Simulation summary

Co₃ZnSi₅ in P3m1, trigonal, (11-20) face, 3.8 Å thick film / WC / work function Φ 4.5 eV
ThCr2Si2-type LaCo₂P₂ in I4/mmm, tetragonal, (101) face, 3.5 Å thick film / PBE / work function Φ 4.2 eV
CaCdPb in P-62m, hexagonal, (10-10) face, 20.0 Å thick film / PBE / work function Φ 2.7 eV
ThS in Fm-3m, (110) surface, 8.0 Å film / r2SCAN / work function Φ 3.1 eV; vs lab value: ThS (Fm-3m): work function 3.4 eV (Richardson value, A = 100 A/cm2K2, thermionic emission)